DFT results

orthorhombic WCoSi [#38], +1.6% [010] uniaxial strain / PBE / mean density of states in a window of roughly ±0.4 eV centred on E$_{F}$ 0.610 states/eV per atom / energy relative to the unstrained structure 3.400 meV/atom / σ$_{uniaxial}$ (tensile > 0) 5.481 GPa
monoclinic ZrTiSn$_{2}$S$_{8}$ [#10], biaxially strained by -0.8% in the (001) plane / PBE+D3(BJ) / mean density of states in a window of roughly ±0.4 eV centred on E$_{F}$ 0.153 states/eV per atom / energy relative to the unstrained structure 1.333 meV/atom / mean biaxial stress (tension positive) -1.153 GPa
In4B2P3Sb2As [Cm] / vdW-DF-cx / mean density of states in a window of roughly ±0.4 eV centred on E$_{F}$ 0.300 states/eV per atom
La3FeAl2O9 [P-3m1], +3.6% shear strain between [1-100] and [11-20] / PBE (remark: doubtful) / mean density of states in a window of roughly ±0.4 eV centred on E$_{F}$ 0.340 states/eV per atom / spin polarisation near the Fermi level -34.00 %
Mn2FeNi9 [Cmmm], +2% biaxial strain in the (001) plane / LDA / mean density of states in a window of roughly ±0.4 eV centred on E$_{F}$ 1.018 states/eV per atom / spin polarisation near the Fermi level -0.24 % / maximum spin magnetic moment on a single atom 2.940 μ_B
monoclinic Ge$_{5}$C$_{7}$ [#8], biaxially strained by -1.5% in the (010) plane / r2SCAN / mean density of states in a window of roughly ±0.4 eV centred on E$_{F}$ 0.128 states/eV per atom / energy relative to the unstrained structure 1.773 meV/atom / mean biaxial stress (tension positive) -2.373 GPa
orthorhombic Fe$_{2}$PtNi$_{9}$ [#65] / LDA / mean density of states in a window of roughly ±0.4 eV centred on E$_{F}$ 1.181 states/eV per atom / spin polarisation near the Fermi level -41.77 % / maximum spin magnetic moment on a single atom 2.735 μ_B
hexagonal Y$_{3}$Ni$_{13}$B$_{2}$ [#191], pressure: 3 GPa / LDA / mean density of states in a window of roughly ±0.4 eV centred on E$_{F}$ 0.763 states/eV per atom / maximum spin magnetic moment on a single atom 0.001 μ_B
monoclinic Sc$_{2}$InAl$_{3}$Cu$_{3}$O$_{12}$ [#8] / r2SCAN / mean density of states in a window of roughly ±0.4 eV centred on E$_{F}$ 0.188 states/eV per atom / spin polarisation near the Fermi level -92.86 % / maximum spin magnetic moment on a single atom 0.664 μ_B
WTeO6 [Pmmn] / PBE (remark: doubtful) / mean density of states in a window of roughly ±0.4 eV centred on E$_{F}$ 0.208 states/eV per atom
cubic Y$_{3}$Ni$_{6}$Si$_{2}$ [#229], +2.4% [111] uniaxial strain / PW91 (remark: doubtful: the average over energy may be far from the value at the Fermi level itself, and can even change the other way) / mean density of states in a window of roughly ±0.4 eV centred on E$_{F}$ 0.774 states/eV per atom
monoclinic Co$_{2}$Pt$_{5}$NiSi$_{8}$ [#8], -1% [100] uniaxial strain / PBEsol / mean density of states in a window of roughly ±0.4 eV centred on E$_{F}$ 0.248 states/eV per atom / energy relative to the unstrained structure 0.886 meV/atom / σ$_{uniaxial}$ (tensile > 0) -2.061 GPa